Calculated properties

According to r2SCAN, double perovskite Pb2MgTeO6 in #225 has a number of electrons in occupied 6s states per Pb atom of 1.9, a centroid of the occupied Pb 6s PDOS (E_VBM = 0) of -5.44 eV, a number of electrons in occupied 6p states per Pb atom of 0.9, a centroid of the occupied Pb 6p PDOS (E_VBM = 0) of -2.93 eV, a number of electrons in occupied 5s states per Te atom of 0.6 and a centroid of the occupied Te 5s PDOS (E_VBM = 0) of -9.31 eV. According to r2SCAN, BaAuGa2Ge in #119 has a formation energy of -0.51 eV atom⁻¹.